Formula, Symmetry, Case, Functional, Remark, Result
layered hexagonal (held flat) GaN with Mg on 6.25% of the cation sites and W on 2.08% of the cation sites, -, "stress-free, one quasi-random Ga44Mg3WN48 cell", r2SCAN+rVV10, -, Bader charge of Ga (average) 1.70 e; Bader charge of Mg (average) 1.71 e; Bader charge of W (average) 2.53 e; Bader charge of N (average) -1.72 e
Mg/Ge co-substituted wurtzite AlN with cation-site fractions of 8.33% Mg and 8.33% Ge, -, "zero stress, single Al40Mg4Ge4N48 SQS, lowest-energy unconstrained switching path found, 48 f.u. reversed", r²SCAN, not checked against measurements, energy barrier for polarization reversal 85.0 meV per formula unit
"thermal ALD of Cu on Cu(111) from Cu(acac)2, then O2", -, "doses: 10 Pa for 2 s then 100 Pa for 10 s, with 5 s purges, acac: acetylacetonate", a mean-field microkinetic model on r2SCAN+rVV10//rev-vdW-DF2 (worse than guessing on published processes), "this model missed its lab check; the growth of metal is probably false, as such processes give oxides; the precursor already loosens a ligand as it lands; the model has no sink for the precursor's carbon, so any that stays limits growth; saturation is unsure, as dense layers rebuild the surface; unlimited, CVD-like growth from an endless supply of gas, with solid C favoured", net growth per cycle of copper at a deposition temperature of 400 °C 99 atoms/nm²
AlN, -, "Ti(Al)–Zr(Al) center, charge 0, spin 1, about Cs symmetry, nucleus: N with 3 Al at 1.88 to 1.92 Å, 1 Ti at 2.04 Å and 1 Zr at 2.70 Å, 2.04 Å from the atom with the most spin", HSE, the ground state is unsure, p contribution to the site's PAW-sphere spin magnetisation -0.001 electrons
"hydroxylated α-cristobalite SiO2(101) (single silanols, 4.9 OH/nm²)", -, "reaction O-GaMe2* + MeNH2 → O-GaMe(NHMe)* + CH4 (co-reactant's ligand exchange; following O-H* + GaMe3 → O-GaMe2* + CH4; the grafted Ga is bonded to one O and one OH of the surface), cell area 1.63 nm²", transition-state theory on r2SCAN+rVV10, this method missed its lab check on barriers, log10 of the first-order rate constant in s⁻¹ for barrier crossing from the adsorbed state at 100 °C -3.8; log10 of the first-order rate constant in s⁻¹ for barrier crossing from the adsorbed state at 200 °C -0.4; log10 of the first-order rate constant in s⁻¹ for barrier crossing from the adsorbed state at 300 °C 1.8; log10 of the first-order rate constant in s⁻¹ for barrier crossing from the adsorbed state at 400 °C 3.3
substitutional Y_Hf defect at the (010) 180° domain wall of Pca2_1 HfO2, -, "tetragonal-preserving, in-register wall, -2% biaxial strain normal to the polar direction, q=-1, defect at (0, 0, 0) in non-polar parent coordinates, wall area per defect 52 Å², wall migration with each O confined to its cation tetrahedron", r2SCAN+rVV10, "not checked against measurements; uncorrected for its images' field, which can attract the wall", "overall activation energy for the domain wall to cross the defect, easier direction 0.464 eV; largest overall uphill energy for the domain wall to get past the defect, harder of the two directions 0.659 eV"
SiH3N(CH3)2* on iPr-amd-precovered Si-terminated CoSi2(111) (1.3 iPr-amd per nm²), -, "1.49 nm² cell, iPr-amd: N,N'-diisopropylacetamidinate", rev-vdW-DF2, this method missed its lab check on clean surfaces; it may split as it lands, ΔE_ads (negative for stable adsorption) -0.30 eV
gaseous Ga(vinyl)2, -, name: divinylgallium, binary-encounter-Bethe (BEB) theory on Hartree-Fock orbitals with an ωB97M-V threshold, this method missed its lab check, total electron ionization (EI) cross-section maximum 13.1 Å²
a-GaZnO (Ga:Zn = 5:1), -, "O atom (bonded to 3 Ga at 1.85 to 1.93 Å), pristine, quenched model 7", HSE06 on r2SCAN geometries, such values missed their lab check; a learned potential made the glass, C_Q (e²qQ/h) of ¹⁷O 5.12 MHz
"bare tetragonal SrTiO3(001), TiO2-ended", -, "ordered monolayer of the amine C6H7N (R-NH2 → RNH2*, R = phenyl)", optB88-vdW on rev-vdW-DF2 geometries, "not checked against measurements; a small difference, which magnifies errors", "incremental reaction energy per added molecule (2.20 → 3.30 nm⁻², negative if exothermic) -1.5 eV"
Cl_ad on free-standing 1L 2H-WS2 at ε_biax = −2%, -, -, dielectric-dependent range-separated hybrid r2SCAN, such values missed their lab check, (+1/0) defect level above the top of the valence band 0.37 eV; (+1/0) defect level below the bottom of the conduction band 2.75 eV; (+1/0) transition level referenced to vacuum -5.99 eV; (0/-1) defect level above the top of the valence band 1.55 eV; (0/-1) defect level below the bottom of the conduction band 1.57 eV; (0/-1) transition level referenced to vacuum -4.81 eV
gaseous Ir(MeCp)(chd), -, "name: (1,3-cyclohexadiene)(methylcyclopentadienyl)iridium", binary-encounter-Bethe (BEB) theory on G0W0 levels//ωB97X-D3(BJ), not checked against measurements, total electron ionization (EI) cross-section maximum 39.8 Å²; electron ionization (EI) cross-section peak energy 69 eV
surface-hydroxylated m-ZrO2(-111) (4.5 OH_br/nm²), -, "surface Zr atom (bonded to 6 O; 1.8 Å below the adsorbate-free surface's top heavy atom) beside intact adsorbed GaEt3, at a coverage of 0.75/nm²", r2SCAN+rVV10, a bond of the surface opens, shortest Zr–O bond 2.08 angstrom; max. Zr-O bond distance 2.18 angstrom
a Ga dangling bond (backed by three N) near the interface of Al2O3 on Al0.25Ga0.75N(0001), -, "0.9 Å into the Al0.25Ga0.75N from interface 1, the Ga face, (0001), of Al0.25Ga0.75N against Al2O3, total charge 0, reaction: among the atoms of Ga-F + H2O, a step that breaks Ga-F, O-Al, Al-F and O-H and forms O-H, Al-O and Al-F", HSE, one path at one site in one model; not checked against measurements, energy of the final state with respect to the neutral passivated site alone and a free H2O molecule 0.47 eV
o-HfO2, Pca21, "La(Hf)–H(i) center, charge -2, C1 symmetry, local vibrational mode: the 2nd highest of 3", r²SCAN, -, proportion of the vibrational mode's kinetic energy localised on the hydrogen of the defect 0.95; fractional contribution to the kinetic energy of the mode from one oxygen atom located 2.27 Å from the defect hydrogen 0.03
AlH2(Me-amd) adsorbed on Al-terminated Ni2Al3(10-11), -, "Me-amd: N,N'-dimethylacetamidinate", optB88-vdW//rev-vdW-DF2, the same calculation in rev-vdW-DF2 missed its lab check, "ΔE_ads (negative for stable adsorption) -3.01 eV; formation energy relative to Al(s), CH4(g), NH3(g) and H2(g) 0.83 eV"